Computed values

With HSE06 hybrid DFT, we obtain for cubic potassium niobium oxide (KNbO3) (Pm-3m, #221) (at 4 GPa) a calculated lowest direct band-gap energy E_dir of 3.612 eV.